First-principles data

harmonic phonons (r2SCAN+U, with PBEsol's Born charges) gives Gd3CuO6 (P-1, No. 2) (element: Cu) a r2SCAN+U rms vibrational amplitude of Cu per Cartesian direction at 0 K of 0.0363 Å and a r2SCAN+U rms vibrational amplitude of Cu per Cartesian direction at 298 K of 0.065 Å.

harmonic phonons (r2SCAN+U, with PBEsol+U's Born charges) gives CaCu3Ti4O12 (Im-3) (element: Cu) a r2SCAN+U rms vibrational amplitude of Cu per Cartesian direction at 0 K of 0.0395 Å, a r2SCAN+U rms vibrational amplitude of Cu per Cartesian direction at 298 K of 0.0684 Å and a r2SCAN+U frequency of the softest mode among the zone-centre optic and cell-doubling phonons of 109 cm⁻¹.